{"formula": "Rh2PtInB", "sg": "P4/mmm, #123", "case": "at the lattice parameters of Rh2NiInB", "xc": "DFT (LDA)", "remark": "doubtful: the average over energy may be far from the value at the Fermi level itself, and can even change the other way", "density of states within about 0.2 eV of the Fermi level [states/eV per atom]": 0.211}
{"formula": "TiHfNi", "sg": "Fmmm, #69", "case": "at the lattice parameters of TiTaNi", "xc": "DFT-PBEsol", "density of states within about 0.2 eV of the Fermi level [states/eV per atom]": 1.089, "Drude plasma energy (mean over directions) [eV]": 2.657, "resistivity times mean free path, ρλ (mean over directions) [10⁻¹⁶ Ω m²]": 16.21}
{"formula": "Ca2LaSi6", "sg": "P6/mmm, #191", "xc": "DFT-PBEsol", "remark": "doubtful", "density of states within about 0.2 eV of the Fermi level [states/eV per atom]": 0.549}
{"formula": "FeGa2Si", "sg": "P63/mmc", "xc": "WC", "density of states within about 0.2 eV of the Fermi level [states/eV per atom]": 0.414}
{"formula": "Sb3GaP4", "sg": "P3m1, #156", "case": "at the lattice parameters of In3GaP4", "xc": "HISS+SOC", "density of states within about 0.2 eV of the Fermi level [states/eV per atom]": 0.262}
{"formula": "RuAl7", "sg": "Cmmm", "xc": "HISS", "density of states within about 0.2 eV of the Fermi level [states/eV per atom]": 0.372}
{"formula": "SrAu2ZnSn", "sg": "I-4m2", "xc": "DFT-PBEsol", "density of states within about 0.2 eV of the Fermi level [states/eV per atom]": 0.502, "shear modulus (Hill average) [GPa]": 16.19, "Young's modulus (Hill average) [GPa]": 45.21, "elastic constant C11 [GPa]": 87.44, "elastic constant C12 [GPa]": 53.25, "elastic constant C13 [GPa]": 74.38}
{"formula": "ordered Ta0.5Nb0.5VC", "sg": "P3m1, #156", "xc": "DFT-r2SCAN", "density of states within about 0.2 eV of the Fermi level [states/eV per atom]": 0.363, "Drude plasma energy (mean over directions) [eV]": 2.799, "Drude plasma energy (in the basal plane) [eV]": 2.731, "Drude plasma energy (along c) [eV]": 2.931, "resistivity times mean free path, ρλ (mean over directions) [10⁻¹⁶ Ω m²]": 25.29, "resistivity times mean free path, ρλ (in the basal plane) [10⁻¹⁶ Ω m²]": 26.19}